First-principles data

Crystal; System; Functional; Remark; Initial-state O 1s core-level binding energy shift relative to the O average in the defect-free film [eV]; O 1s binding energy shift in the initial-state approximation, relative to the same atom without the defect [eV]
non-crystalline InGaZnO₄ formed by cooling at 3 kelvin per picosecond; "O atom (bonded to 1 In, 2 Ga and 1 Zn; to 1 In and 2 Ga without the defect; 2.80 Å from the defect) at an O vacancy holding one H (charge +1; as H on metal; the missing O was bonded to 2 Ga and 2 Zn; nearest metals Zn at 1.6 Å, Zn at 2.2 Å, Ga at 2.3 Å, Ga at 2.6 Å and Ga at 3.5 Å)"; r2SCAN; "not checked against measurements; a learned potential made the glass; without the cell's charged background, about 0.2 eV higher per unit of positive charge; with the core hole its sign may differ"; -0.15; 0.18